Within HSEsol, a freestanding sheet of CrAsS4 (+2.25% biaxial strain in its plane) (remark: not the ground state) is found to have a net moment of 0.50 μB/atom.
B2 CoBe was studied in DFT (PBE), where its net moment equals 0.17 μB/atom.
SnFe2Ge (P-6m2) was studied in DFT (PBEsol), where its net moment equals 0.76 μB/atom.
NiAsO3 (R3c) was studied in PW91 (remark: not the ground state), where its net moment equals 0.36 μB/atom.
Within DFT (PBEsol), Fe2CoCu (P2/m) (+3.6% biaxial strain in the (001) plane, other dimensions held) is found to have a net moment of 1.75 μB/atom.
Al2CoPt (P4/mmm) was studied in DFT (PBE), where its net moment equals 0.19 μB/atom.
Within DFT (r2SCAN), CuMgO2 (Cm) is found to have a net moment of 0.25 μB/atom.
Within DFT (PBEsol), Sc3TiO6 (P-62m) is found to have a net moment of 0.06 μB/atom.
Within rev-vdW-DF2, VMoP2I2 (P-6m2) is found to have a net moment of 0.35 μB/atom.
Within RPBE, Ru3FeNi4 (R-3m) (at 2.5 GPa) is found to have a net moment of 0.59 μB/atom.
Al2CoTi (P3m1) was studied in PW91, where its net moment equals 0.15 μB/atom.
AuAgCo2 (P-6m2) (+2.25% uniaxial strain along [1-100], other dimensions held) was studied in DFT (r2SCAN), where its net moment equals 0.95 μB/atom.
Within DFT (LDA), PdNi9Al2 (P4/mmm) (-3% biaxial strain in the (001) plane, other dimensions held) (remark: doubtful) is found to have a net moment of 0.17 μB/atom.
Co4CdMgO6 (Cm) was studied in DFT (PBE) (remark: not the ground state), where its net moment equals 1.00 μB/atom.
Within PBEsol+U, a sheet of HgNiCl4 is found to have a net moment of 0.33 μB/atom.
Within DFT (r2SCAN), Pr3GaC (Pm-3m) is found to have a net moment of 1.28 μB/atom.